First-principles data

compound  space group  system  method  remark  result
AlPSiS  P3m1  ultrathin sheet, number of layers: 3  r2SCAN+D3(BJ)  doubtful: the gap is so narrow that the bands may be inverted  reciprocal of the direction-averaged inverse hole effective mass 4.117 m₀
AlAuTi  Cmcm  -  WC  doubtful: the average over energy may be far from the value at the Fermi level itself, and can even change the other way  N(E) within ~0.4 eV of E_F 0.858 states/eV per atom
Al4Fe5Si  P4/mmm  (101) face, 8.3 Å slab  MACE-MPA-0 (machine-learned potential)  -  specific surface energy 2.19 J/m^2
Al2SiO5  Pnnm  Sb substituting for Si, 1 in 4  DFT-r2SCAN  -  ΔE_sub 7.51 eV